Simulation summary

- bare W(110), HfCl4 adsorbed on a full inhibitor layer of diethyl sulfide (bound by Et2S → C2H5S* + C2H5*; 2.7 per nm²), 1.48 nm² cell: r2SCAN+rVV10 (remark: not checked against measurements) energy change on adsorption of the intact molecule (negative if bound) -0.51 eV
- gaseous Co(C2H4), name: (ethylene)cobalt: ωB97M-V//ωB97X-D3(BJ) (remark: a ground state's spin is unsure; spin-contaminated) ΔE_relax (cation, neutral geometry → cation geometry) -0.08 eV, anion energy change on optimisation from the neutral molecule's geometry -0.04 eV